First-principles data

Crystal & Space group & Case & experimental value & Theory & Remark & Result \\
\hline
CoO & P4$_{2}$/mmc & - & CoO (Fm-3m): ordered moment = 3.8 μB (for Co, bulk) & revPBE & - & density of electronic states g(E) within roughly 0.2 eV on either side of the Fermi level 1.296 states/eV per atom; average v$_{F}$ 1.371 10⁵ m/s; spin polarization near the Fermi level -68.87 %; maximum site-projected spin moment 0.488 μ_B \\
TiTaC$_{2}$ & P4/mmm & -1% strain applied along the [100] axis & - & DFT (r2SCAN) & - & density of electronic states g(E) within roughly 0.2 eV on either side of the Fermi level 0.280 states/eV per atom; average v$_{F}$ 7.292 10⁵ m/s; strain energy E$_{s}$ 1.826 meV/atom; longitudinal stress in uniaxial tension (+) or compression (−) -5.485 GPa \\
Be$_{5}$Zr & P6/mmm & - & - & DFT (PBE) & - & density of electronic states g(E) within roughly 0.2 eV on either side of the Fermi level 0.254 states/eV per atom; modulus of rigidity (Hill average) 109.2 GPa; isotropic Young's modulus in the Voigt–Reuss–Hill (VRH) scheme 254.6 GPa; stiffness matrix element C11 239.1 GPa; stiffness matrix element C12 88.88 GPa; stiffness matrix element C13 54.18 GPa \\
Co2ZnC & Fm-3m & - & - & DFT (PBEsol) & - & density of electronic states g(E) within roughly 0.2 eV on either side of the Fermi level 0.747 states/eV per atom; average v$_{F}$ 1.970 10⁵ m/s \\
CoRuNi$_{2}$Ge$_{4}$ & Pm & - & - & DFT (PBEsol) & - & density of electronic states g(E) within roughly 0.2 eV on either side of the Fermi level 0.406 states/eV per atom \\
ZrSiN$_{2}$ & P4/mmm & - & - & DFT (PBEsol) & - & density of electronic states g(E) within roughly 0.2 eV on either side of the Fermi level 0.418 states/eV per atom; average v$_{F}$ 7.169 10⁵ m/s \\
Ru$_{2}$CoNi & P-6m2 & - & - & DFT (LDA) & - & density of electronic states g(E) within roughly 0.2 eV on either side of the Fermi level 1.134 states/eV per atom; spin polarization near the Fermi level 6.55 %; maximum site-projected spin moment 0.703 μ_B \\
Nb3MoN4 & Pmm2 & +4.5% uniaxial strain along [010] & - & DFT (PBEsol) & - & density of electronic states g(E) within roughly 0.2 eV on either side of the Fermi level 0.307 states/eV per atom; strain energy E$_{s}$ 43.57 meV/atom; longitudinal stress in uniaxial tension (+) or compression (−) 29.22 GPa \\
InGaN$_{2}$ & P4/mmm & under 5 GPa & - & DFT (PBE) & doubtful & density of electronic states g(E) within roughly 0.2 eV on either side of the Fermi level 0.089 states/eV per atom \\
Ba$_{2}$FeTaO$_{6}$ & P4/mmm & - & - & DFT (LDA) & not the ground state & density of electronic states g(E) within roughly 0.2 eV on either side of the Fermi level 0.244 states/eV per atom; spin polarization near the Fermi level -48.64 %; maximum site-projected spin moment 3.063 μ_B \\
Ru$_{2}$Ni & P4/nmm & ε$_{biax}$ = +2% in the (100) plane, all other strains zero & - & DFT (r2SCAN) & - & density of electronic states g(E) within roughly 0.2 eV on either side of the Fermi level 1.309 states/eV per atom; strain energy E$_{s}$ 19.44 meV/atom; average of the two in-plane principal stresses (tension taken as positive) 11.95 GPa \\
NbReGe$_{2}$Si$_{2}$ & Cm & - & - & DFT (PBEsol) & - & density of electronic states g(E) within roughly 0.2 eV on either side of the Fermi level 0.243 states/eV per atom \\
TaTiRu$_{2}$Rh$_{2}$Co$_{2}$ & Pmmm & - & - & DFT (PBEsol) & - & density of electronic states g(E) within roughly 0.2 eV on either side of the Fermi level 1.042 states/eV per atom \\
TiN & - & +1.5% strain applied along the [110] axis & - & DFT (LDA) & - & density of electronic states g(E) within roughly 0.2 eV on either side of the Fermi level 0.391 states/eV per atom; average v$_{F}$ 7.439 10⁵ m/s; strain energy E$_{s}$ 3.141 meV/atom; longitudinal stress in uniaxial tension (+) or compression (−) 7.208 GPa \\
NbAg & P4/nmm & ε$_{biax}$ = +1% in the (001) plane, all other strains zero & - & DFT (PBE) & - & density of electronic states g(E) within roughly 0.2 eV on either side of the Fermi level 0.789 states/eV per atom; average v$_{F}$ 4.009 10⁵ m/s \\
CoNiSi & P3m1 & - & - & vdW-DF & - & density of electronic states g(E) within roughly 0.2 eV on either side of the Fermi level 0.722 states/eV per atom \\
CoPdSi$_{2}$ & P2$_{1}$ & - & - & DFT (r2SCAN) & - & density of electronic states g(E) within roughly 0.2 eV on either side of the Fermi level 0.409 states/eV per atom \\
SnGeTe$_{4}$ & Cmmm & - & - & DFT (PBE) & - & density of electronic states g(E) within roughly 0.2 eV on either side of the Fermi level 0.904 states/eV per atom \\
hexagonal VB$_{2}$ & - & (0001) plane strained biaxially by -3% & - & BLYP & - & density of electronic states g(E) within roughly 0.2 eV on either side of the Fermi level 0.504 states/eV per atom; average v$_{F}$ 4.336 10⁵ m/s; strain energy E$_{s}$ 32.54 meV/atom; average of the two in-plane principal stresses (tension taken as positive) -21.94 GPa \\
Pt3NiGeSi3 & Pm & +1.6% biaxial strain in the (001) plane & - & DFT (PBE) & - & density of electronic states g(E) within roughly 0.2 eV on either side of the Fermi level 0.281 states/eV per atom; strain energy E$_{s}$ 5.180 meV/atom; average of the two in-plane principal stresses (tension taken as positive) 3.496 GPa \\
Si$_{2}$CGe & Cm & (010) plane strained biaxially by -3.6% & - & DFT (PBE) & - & density of electronic states g(E) within roughly 0.2 eV on either side of the Fermi level 0.096 states/eV per atom; average of the two in-plane principal stresses (tension taken as positive) -10.53 GPa \\
Ir2PtNiGe4 & Pm & - & - & LAK & - & density of electronic states g(E) within roughly 0.2 eV on either side of the Fermi level 0.165 states/eV per atom \\
L10 NiZn & - & (001) plane strained biaxially by -2.4% & - & DFT (PBE) & - & density of electronic states g(E) within roughly 0.2 eV on either side of the Fermi level 0.353 states/eV per atom; average v$_{F}$ 6.844 10⁵ m/s; strain energy E$_{s}$ 5.544 meV/atom; average of the two in-plane principal stresses (tension taken as positive) -3.045 GPa \\
AuInSi & I4mm & - & - & DFT (PBEsol) & - & density of electronic states g(E) within roughly 0.2 eV on either side of the Fermi level 0.418 states/eV per atom; average v$_{F}$ 10.37 10⁵ m/s \\
TiTaCo3Al3 & Pmm2 & at 6 GPa & - & DFT (PBEsol) & - & density of electronic states g(E) within roughly 0.2 eV on either side of the Fermi level 0.889 states/eV per atom \\
SnSiGe$_{2}$ & P3m1 & (0001) plane strained biaxially by +2% & - & rSCAN & - & density of electronic states g(E) within roughly 0.2 eV on either side of the Fermi level 0.049 states/eV per atom \\
TaWCrC & P-3m1 & -2.4% strain applied along the [0001] axis & - & optB88-vdW & - & density of electronic states g(E) within roughly 0.2 eV on either side of the Fermi level 0.802 states/eV per atom; strain energy E$_{s}$ 8.302 meV/atom; longitudinal stress in uniaxial tension (+) or compression (−) -8.019 GPa \\
W$_{2}$AuAl$_{5}$ & P4/mmm & (001) plane strained biaxially by +1% & - & optB88-vdW & doubtful & density of electronic states g(E) within roughly 0.2 eV on either side of the Fermi level 0.188 states/eV per atom \\
In3AlN2Sb2 & Cmm2 & at 3 GPa & - & DFT (PBE) & - & density of electronic states g(E) within roughly 0.2 eV on either side of the Fermi level 0.265 states/eV per atom \\
PtPdSi & Pm & - & - & DFT (r2SCAN) & - & density of electronic states g(E) within roughly 0.2 eV on either side of the Fermi level 0.186 states/eV per atom \\
GaAlNAs & P3m1 & +4.5% strain applied along the [1-100] axis & - & DFT (r2SCAN) & - & density of electronic states g(E) within roughly 0.2 eV on either side of the Fermi level 0.103 states/eV per atom \\
Co4HfZrSi4 & P4/mmm & +3.6% uniaxial strain along [110], other dimensions held & - & DFT (LDA) & - & density of electronic states g(E) within roughly 0.2 eV on either side of the Fermi level 0.654 states/eV per atom \\